Calculated properties

## Ge3La5 (P63/mcm, no. 193)
LDA results
La spin moment: 0.00 μB

## dhcp La
HSEsol results
La spin moment: 0.00 μB

## cubic Laves phase LaRu2
HSE06+D3 results
La spin moment: 0.00 μB
Ru spin moment: 0.00 μB

## La5Si3 (I4/mcm)
MS2 results
La spin moment: 0.00 μB